Simulation summary

Task: estimate the r2SCAN ΔSCF on r2SCAN+rVV10 geometries result for a surface Y atom (bonded to 5 O, and to O of the adsorbate; 1.5 Å below the adsorbate-free surface's top heavy atom; one of 3 alike) beside the adsorbed product of the step OH* + MeSO3H → O3SMe* + H2O on hydroxylated cubic bixbyite Y2O3(111) (3.1 bridging OH/nm²) (coverage 0.52 per nm²) (remark: its lab check passed, but had no case like this; its calibration, in a metal, may not carry over; the product may have lower forms; less sure for a transition metal in a compound).
Answer: Y 3d5/2 BE (vs. E_vac of the adsorbate-free surface, one-point calibration to experiment) 160.14 eV